Simulation summary

A Ga atom (bonded to 4 O; 3.92 Å from the defect) at an O vacancy holding one H (charge -1; as H on metal; the missing O was bonded to 3 Ga; nearest metals Ga at 1.7 Å, Ga at 1.8 Å, Ga at 2.2 Å, In at 3.2 Å and Ga at 3.4 Å) in amorphous In-Ga oxide (In:Ga = 1:5) was studied in HSE06 on r²SCAN geometries (remark: such values missed their lab check; a learned potential made the glass; metals trap two of the electrons, and in HSE06 such forms are almost never as stable as charge +1; the sign means little, as η is near 1), where its ⁷¹Ga QCC (C_Q) equals -21.9 MHz.
Within r2SCAN meta-GGA, a Ga atom (neighbours O at 1.84, 1.84, 1.87 and 1.87 Å; nearest metal Ga at 2.92 Å; 2.0 Å from the defect) at an O vacancy (charge +2; the missing O was bonded to 3 Ga; nearest metals Ga at 1.8 Å, Ga at 2.0 Å, Ga at 2.4 Å, Ga at 3.2 Å and Ga at 3.2 Å) in amorphous oxide of Ga and Zn in the atomic ratio 5:1 (remark: such values missed their lab check; a learned potential made the glass) is found to have a ⁷¹Ga QCC (C_Q) of 27.5 MHz and a quadrupolar asymmetry parameter ηQ of 0.27.